AlSiP (R3m) by r2SCAN shifted to the HSE06 gap -> zero-frequency electronic refractive index 2.97, optical permittivity ε_opt 8.82, n at 589 nm 3.27, long-wavelength birefringence 0.064, birefringence (λ = 589 nm) 0.068, photon energy at which the direct absorption coefficient reaches 1 μm⁻¹ 2.63 eV